Computed values

Compound & Space group & System & Method & Remark & Result \\
\hline
cubic ZrTe & Fm3̄m & - & DFT (PBE) & doubtful: it includes the strain energy of another functional's geometry & enthalpy of formation -0.46 eV per atom \\
rhombohedral CsKF₂ & R3̄m & under 2 GPa & PET-OMAD-S (machine-learned potential) & - & arithmetic mean of the Voigt and Reuss shear moduli 15.66 GPa; VRH-averaged elastic modulus E 41.16 GPa; elastic tensor component C11 56.17 GPa; elastic tensor component C12 22.26 GPa; elastic tensor component C13 30.89 GPa; elastic tensor component C33 51.31 GPa \\
tetragonal HfZrSi₂O₈ & I4̄ & +2% [001] uniaxial strain & DFT (PBEsol) & - & hole eff. mass (directional harmonic avg.) 1.514 m₀; strain energy 3.006 meV/atom; uniaxial stress (+ tensile, − compressive) 5.059 GPa \\
orthorhombic Re₂MoO₉ & Cmmm & - & DFT (PBE) & - & ρ 5.621 g/cc; average nearest-neighbor distance 1.896 Å; lattice parameter a 7.397 Å; unit cell dimension b 12.88 Å; cell length c 3.798 Å; average of the 6 shortest interatomic distances from the Re site 1.898 Å \\